- LaIrO4 [P21/c], Co substituting for Ir, 1 in 4: DFT-r2SCAN (remark: doubtful: the cells may be in different spin or electronic states, so their differences needn't come from the stated change) substitutional energy -0.71 eV
- Ca4InSb [P4/mmm], Cd substituting for Sb, 1 in 4: r²SCAN+D3(BJ)-ATM substitutional energy 3.27 eV
- Al$_{4}$CoSc$_{2}$Ge$_{2}$ [I4/mmm], In$_{Ge}$, 1 in every 8 substituted: DFT-r2SCAN substitutional energy 0.98 eV
- AlCdAgTe$_{3}$ [Cm], Sn$_{Al}$, 1 in every 6 substituted: DFT-HSE06 substitutional energy 1.53 eV
- Ba2Au3SnSb4 [C222], Ca substituting for Ba, 1 in 6: r²SCAN+rVV10 (remark: doubtful: it includes the strain energy of another functional's geometry) substitutional energy 1.30 eV
- Bi$_{2}$Ge$_{3}$O$_{9}$ [P6$_{3}$/m], Si$_{Ge}$, 1 in every 6 substituted: DFT (LDA) (remark: doubtful: it includes the strain energy of another functional's geometry) substitutional energy -3.55 eV
- layered perovskite distrontium ruthenate [I4/mmm], Na$_{Sr}$, 1 in every 10 substituted: DFT-HSE06 substitutional energy 3.35 eV
- ZnHg$_{3}$S$_{2}$Se$_{2}$ [Pmm2], As$_{Se}$, 1 in every 8 substituted: DFT-PBEsol substitutional energy 1.35 eV
- PtBaK$_{2}$O$_{4}$ [I-4m2], Sb$_{Pt}$, 1 in every 4 substituted: TM (remark: doubtful: it includes the strain energy of another functional's geometry) substitutional energy -3.39 eV
- H6AsNO4 [I-42d], Si substituting for As, 1 in 4: AM05 (remark: doubtful: it includes the strain energy of another functional's geometry) substitutional energy -2.35 eV
- CuSr$_{2}$O$_{2}$Cl [R-3m], S$_{O}$, 1 in every 8 substituted: r²SCAN+D4 substitutional energy 2.30 eV
- Al$_{3}$Pd$_{2}$IrY$_{3}$ [P31m], Au$_{Pd}$, 1 in every 6 substituted: optB88-vdW (remark: doubtful: it includes the strain energy of another functional's geometry) substitutional energy 0.19 eV
- ZnPt$_{3}$Sr$_{2}$Ge$_{4}$ [C222], Si$_{Ge}$ (site 3 of 3), 1 in every 12 substituted: optB88-vdW (remark: doubtful: it includes the strain energy of another functional's geometry) substitutional energy -0.24 eV
- Ni$_{4}$CaBaGe$_{2}$ [P-6m2], Cu$_{Ni}$ (6-fold site), 1 in every 16 substituted: DFT-r2SCAN substitutional energy 0.17 eV
- Zr2Pd9Ge [P4/mmm], Sc substituting for Zr, 1 in 4: TM (remark: doubtful: it includes the strain energy of another functional's geometry) substitutional energy -0.25 eV
- Pt$_{3}$TiTe$_{8}$ [P-3m1], Sb$_{Pt}$ (site 1 of 2), 1 in every 12 substituted: HSE06+D3(BJ) substitutional energy 1.86 eV